Simulation summary

rVV10 gives C6Al2Cl10N2S4 (space group P-1) (at 1 GPa) a hole effective mass m_h* harmonically averaged over directions of 2.727 m_e. HISS gives Fe2Pd3Ni3 (space group Pmmm) an electronic density of states near the Fermi level (within about 0.2 eV) of 0.265 states/eV per atom, a spin polarisation of the electronic states near the Fermi level of -20.34 % and a largest local spin magnetic moment μ_spin of 3.533 μB. r²SCAN+rVV10+SOC gives C14H16As2S6 (space group P-1) (at 4 GPa) a volume per atom of 9.9 Å³/atom. r2SCAN predicts that monoclinic Y2O3 has a CBM effective mass of 1.13 m_e. EAM (force field) predicts that L10 NiPt (space group P4/mmm) has a volume per atom of 12.6 Å³/atom. r2SCAN gives As4GeS8 (space group F-43m) (at 4.5 GPa) (remark: doubtful: two programs disagree under PBEsol) a calculated energy gap of 1.04 eV. PBEsol predicts that NiNa2Mn2O6 (space group R3) has a largest local spin magnetic moment μ_spin of 2.684 μB. HSE06 gives Hf2ZrN2 (space group R3m) (at 5 GPa) an electronic density of states near the Fermi level (within about 0.2 eV) of 0.215 states/eV per atom. DD-RSH-CAM predicts that C6H2B2Cl2O4 (space group P-1) (at 6 GPa) has a calculated E_g^dir of 5.759 eV. PET-OMat-S (machine-learned potential) gives cubic Laves phase HoAl2 (+3.6% uniaxial strain along [001]) (remark: not the ground state) a volume per atom of 20.6 Å³/atom. PBEsol gives Ag5Pd5Sn2 (space group Pmm2) (Pmm2 order with 58% unlike pairs) an electronic density of states near the Fermi level (within about 0.4 eV) of 0.356 states/eV per atom and a ΔE relative to the Pmmm ordered structure (67% unlike pairs) of 0.011 meV per atom. r2SCAN gives ZrVS2 (space group Pmma) (on the lattice of ZrTiS2) an electronic density of states near the Fermi level (within about 0.2 eV) of 0.311 states/eV per atom, a spin polarisation of the electronic states near the Fermi level of -9.56 % and a largest local spin magnetic moment μ_spin of 2.085 μB. HSE06 gives PtCu3Al (space group Imm2) (+2.25% shear strain between [001] and [100]) a calculated energy gap of 0.00 eV. OFR2 gives Nb3TiSi2Sn2 (space group P-3m1) (P-3m1 order with 20% unlike pairs) an electronic density of states near the Fermi level (within about 0.4 eV) of 0.538 states/eV per atom. HSE06+D3 predicts that Xe (space group Fm-3m) has a volume per atom of 72.0 Å³/atom. OFR2 gives Rh2Cu3 (space group R-3m) an E_form of 0.05 eV per atom. r2SCAN predicts that V5MnCo4 (space group P4/mmm) (remark: doubtful) has an E_form of -0.16 eV per atom. PBEsol predicts that Zr4TaC4 (space group I4/m) has an electronic density of states near the Fermi level (within about 0.2 eV) of 0.468 states/eV per atom. RPA@r²SCAN gives TiAlN2 (space group Pmma) an energy relative to the P3m1 ordering of -55.30 meV per atom. HSE06 predicts that HgMg2Zn2SeTe4 (space group Cm) (+1% biaxial strain in the (010) plane) has a calculated E_g^dir of 1.060 eV. MS-PBEl gives CoAl6 (space group R-3m) (spins alternating (11-20) planes) an electronic density of states near the Fermi level (within about 0.4 eV) of 0.404 states/eV per atom and a largest local spin magnetic moment μ_spin of 0.846 μB. r2SCAN predicts that Na2SrMnP2O8 (space group P-3m1) has a CBM effective mass of 0.88 m_e. PBEsol predicts that CuNiO2 (space group Pmmm) (-0.5% uniaxial strain along [010]) has an electronic density of states near the Fermi level (within about 0.4 eV) of 0.556 states/eV per atom, a strain energy of 0.151 meV per atom and a σ (uniaxial, tension positive) of -0.901 GPa. LDA predicts that MgVI4 (space group C2/m) (spins up-up-down) has a largest local spin magnetic moment μ_spin of 2.590 μB and a relative energy (FM start = 0) of -4.356 meV per V atom. HLE17 gives chalcopyrite MgSiAs2 (space group I-42d) (-4.5% biaxial strain in the (100) plane, other dimensions held) a median photon energy hν for optical transitions of 5.001 eV. r2SCAN gives WMoRu2 (space group P4/mmm) a Debye temperature (elastic) of 421.4 K. HSE06 predicts that Rb2LaYO4 (space group P2/m) (remark: doubtful: it includes the strain energy of another functional's geometry) has an E_form of -2.75 eV per atom. r2SCAN gives Ga4Al2N5As (space group Cm) an average As-site bond length (4 nearest neighbors) of 2.272 angstrom. PBEsol predicts that WO3 (space group P4/nmm) (remark: doubtful) has a hole effective mass m_h* harmonically averaged over directions of 1.650 m_e. MACE-MPA-0 (machine-learned potential) predicts that BaMnWO6 (space group P312) has an incompressibility of 89 GPa. HSE06 predicts that K2MgCl2I2 (space group I4/mmm) has an a of 5.048 angstrom, a c lattice constant of 17.93 angstrom, a calculated density of 3.106 g cm⁻³, an average nearest-neighbor distance of 2.899 angstrom, a distance from iodine to the closest atom in its first coordination shell of 2.921 angstrom and a longest I bond length in the first coordination shell of 2.921 angstrom. r2SCAN gives TaRuNi4 (space group F-43m) an a of 6.596 angstrom, a calculated density of 11.96 g cm⁻³ and an average nearest-neighbor distance of 2.456 angstrom.